Task: estimate the HSE06 result for Au substituting for Pt (11-fold site) in MnPt5P in P4/mmm (1 in 20) (remark: doubtful).
Answer: total magnetic moment per cell 19.6 μ_B